[r²SCAN] HfZr16Si7 (space group I422): computed band gap = 0.00 eV
[HSE] aluminum sulfide (Al2S3) (space group R-3m): computed band gap = 1.94 eV [observed: Al2S3 (P61): band gap = 4.1 eV]
[r2SCANh] Sn3GeO5 (space group Cc), NM calculation: computed band gap = 2.56 eV
[DD-r2SCANH with spin-orbit coupling] Ba4VN4 (space group P-1): computed band gap = 0.47 eV
[HSE] hafnium selenide (Hf3Se5) (space group P31m): computed band gap = 0.00 eV
[HSE] Zn4SeS3 (space group P-43m): computed band gap = 3.08 eV
[r2SCAN+rVV10] Ag2ZnSnTeSe3 (space group Cm): computed band gap = 0.00 eV
[an optimally tuned hybrid with spin-orbit coupling] thortveitite-type Ca2As2O7: computed band gap = 7.32 eV
[r²SCAN] lanthanum nickel ruthenium boride (LaNiRuB2) (space group I-4m2): computed band gap = 0.00 eV
[G0W0 with spin-orbit coupling] Ag2SiS3 (space group P21/c): computed band gap = 2.61 eV
[HSE] Si53C (space group F-43m): computed band gap = 0.89 eV
[HSE] gold hafnium molybdenum oxide (AuHf6Mo11O48) (space group P1): computed band gap = 2.22 eV
[HSE] calcium manganese oxide (Ca2Mn3O8) (space group C2/m): computed band gap = 3.53 eV
[HSE06 with spin-orbit coupling] silver hafnium telluride (Ag2HfTe3) (space group C2/m): computed band gap = 0.89 eV
[HSE] zincblende CoO (space group F-43m): computed band gap = 2.37 eV
[HSE] FeIn(BO3)2 (space group R-3): computed band gap = 3.73 eV